Calculated properties

According to HSE06 hybrid DFT, pyrochlore terbium titanate has a calculated density of 6.78 g/cm^3 and an energy relative to competing phases of 11 meV atom⁻¹. As measured, it has a density of 6700 kg/m³, or 6.7 g/cm³.

According to a learned potential, on slabs that it relaxed and DFT didn't, SrEr$_{2}$O$_{4}$ in Pnma has a Wulff-averaged surface energy from slabs optimized by a machine learning interatomic potential without DFT relaxation of 1.36 J/m^2, a Wulff area fraction of the main facet family from slabs relaxed with a machine-learning potential but not with DFT of 33 %, a Wulff shape flatness (MLIP-relaxed slabs, no DFT relaxation) of 1.1, an elongation of the Wulff polyhedron based on surface slabs relaxed by a machine-learned force field instead of DFT of 1.087 and a Wulff shape sphericity (MLIP-relaxed slabs, no DFT relaxation) of 0.93.

At the RPBE level, the (100) surface of beta-MoB in Cmcm shows a RPBE adsorption energy of CO of -2.09 eV.

At the r2SCAN meta-GGA level, the (001) surface of Cu2 Mg1 S1 Si1 Te3 in No. 8 (remark: may be polar) shows a surface energy σ of 0.7 J/m^2.

According to HSE06 hybrid DFT, GdAlO3 perovskite in Pnma has a net magnetization of 0.0 μB/atom.

According to r2SCAN meta-GGA, La$_{5}$Ga$_{3}$O in P4/ncc (spin polarization neglected) has a volume per atom of 28 Å3/atom.

According to r2SCAN meta-GGA, Mg$_{31}$RuC$_{48}$ in Cm has a calculated density of 2.76 g/cm^3, an energy relative to competing phases of 147 meV atom⁻¹ and a cohesive energy of 5.17 eV/atom.

According to r2SCAN meta-GGA, the (210) facet of NdNiSb in F$\bar{4}$3m (spin polarization neglected) has a surface energy σ of 1.2 J/m^2.

At the r2SCAN meta-GGA level, La$_{2}$RuN$_{3}$ in Immm shows a calculated density of 7.50 g/cm^3, an energy relative to competing phases of -31 meV atom⁻¹, a cohesive energy of 5.86 eV/atom and an electronic DOS g(E$_{F}$) of 0.03 per eV per atom.

According to r2SCAN meta-GGA, LaCo$_{2}$Ge$_{2}$ in I4/mmm has a compression modulus of 105 GPa.

At the r2SCAN meta-GGA level, Ca2RuO4 in P21/c shows a compression modulus of 139 GPa.

At the r²SCAN+rVV10 level, HgZn$_{2}$S$_{3}$ in Cc shows a calculated density of 5.59 g/cm^3, an energy relative to competing phases of 21 meV atom⁻¹ and a cohesive energy of 2.93 eV/atom.

At the r2SCAN meta-GGA level, Mn$_{2}$Co$_{3}$Si in Cmmm shows a net magnetization of 1.5 μB/atom.

According to HSE06 hybrid DFT, Sr$_{4}$Se$_{3}$S in R$\bar{3}$m has a theoretical band gap E$_{g}$ of 3.1 eV.

According to r2SCAN meta-GGA, Ti$_{16}$Sn$_{3}$WO$_{40}$ in P1 has a compression modulus of 205 GPa.

At the r²SCAN+rVV10 (on a learned potential's structures, which DFT didn't relax again where its forces were small, with any size correction from that potential's own relaxations) level, Cu$_{3}$AsTe$_{4}$ in I$\bar{4}$2m (ion: H, by: interstitial, directions: 1) (remark: here with no correction for the supercell's size) shows a migration energy E$_{m}$ of H_i along the easiest route of 0.23 eV.

According to optB86b-vdW, BaCu in P6$_{3}$/mmc has an E$_{form}$ of -0.1 eV/atom.

At the r²SCAN+rVV10 level, Cs$_{2}$YbCl$_{4}$ in I4/mmm shows a calculated density of 3.97 g/cm^3, an energy relative to competing phases of 6 meV atom⁻¹ and a cohesive energy of 3.82 eV/atom.

According to r2SCAN meta-GGA, the (001) facet of TmCoB in P4/nmm (spin polarization neglected) has a surface energy σ of 0.9 J/m^2.

At the r²SCANh level, a neutral vacant gallium site in Y$_{6}$GaSe$_{5}$ in C2/m (Ga-rich) shows an energy of formation of 2.9 eV.

At the r2SCAN meta-GGA level, Fe$_{3}$Rh$_{4}$Ge in P4/mmm shows a G of 87 GPa and a tensile modulus of 229 GPa.

At the r2SCAN meta-GGA level, CsPbIBr2 in P4/mbm shows a volume per atom of 43 Å3/atom.

According to HSE06 with spin-orbit coupling, MgHgO2 in R-3m has a theoretical band gap E$_{g}$ of 3.1 eV.

At the the study of a defect (r²SCAN+rVV10, against HSE06's band edges) level, chlorine at an interstitial site in MgHg$_{2}$Cd$_{2}$Se$_{5}$ in I$\bar{4}$m2 shows a defect formation energy E$_{f}$ (E$_{F}$ at midgap, most favorable chemical potentials) of 1.82 eV and an interstitial formation energy at mid-gap (elemental reference) of -0.09 eV.